Ir3Ni2 [C2/m] was studied in SevenNet-l3i5 (machine-learned potential), where its bulk modulus equals 255 GPa.
CoRuSi2 [P21] was studied in SevenNet-0 (machine-learned potential), where its bulk modulus equals 193 GPa.
Within PBE+D3(BJ), As3P [R-3m] is found to have a bulk modulus of 57 GPa.
Within DFT (LDA), AuCl4K [I4/mcm] is found to have a bulk modulus of 22 GPa.
Ag11CuSn4 [Pmm2] was studied in SevenNet-l3i5 (machine-learned potential), where its bulk modulus equals 82 GPa.
Co2LiNaO4 [C2/m] was studied in PET-OMat-S (machine-learned potential), where its bulk modulus equals 137 GPa.
Within DFT-PBEsol, AlCu2GaO4 [Pnnm] is found to have a bulk modulus of 175 GPa.
Within DFT-PBEsol, AsBr3Ca3 [Pm-3m] is found to have a bulk modulus of 38 GPa.